DFT-PBEsol run on orthorhombic Sc3Ta3AlGaN2 (#38) finished: average bond length from Ga to its 8 closest atoms = 2.727 Å